Computed values

When tetragonal Ge4Ir3MgY2 [P-4m2] is calculated with r²SCAN, the spectral width of the hyperbolic regime is 0.00 eV and the mean interband ε″ (800–2500 nm) is 35.